At the r2SCAN level, SrLaFe2O5 (P4/mmm) shows a ρ of 5.921 g/cm³, an average nearest-neighbour interatomic distance of 2.124 Å, a unit cell dimension a of 3.944 Å, a unit cell dimension c of 7.542 Å and an average of the 8 shortest interatomic distances from the La site of 2.530 Å. According to PBEsol, InB₂N₂P (P3m1) has a cell volume per atom of 10.9 Å³/atom. According to rev-vdW-DF2, C₄Br₂F₆Te (C2/c) (remark: doubtful) has a harmonic average of the effective mass of holes over crystal directions of 2.611 mₑ. At the PBEsol level, V₄CrRu (P4/mmm) shows a formation energy per atom of -0.23 eV per atom. At the r2SCAN level, FrAg₂CuTe₂ (C2/m) (using the FrAg₂CuSe₂ cell parameters) shows a K_0 of 22 GPa. According to CHGNet 0.3.0 (machine-learned potential), FeRuO₄ (Imm2) has a K_0 of 125 GPa. At the PBEsol level, Hf2Zr2O (P4/mmm) shows a formation energy per atom of -1.17 eV per atom. According to PET-OMAD-S (machine-learned potential), ZrTaAl (P63/mmc) has a stiffness matrix element C44 of 41.57 GPa, a ν_H of 0.324, a longitudinal sound velocity v_l (polycrystalline) of 4.673 km s⁻¹, a polycrystalline shear wave velocity of 2.386 km s⁻¹ and a Debye temperature from elastic constants of 302.5 K.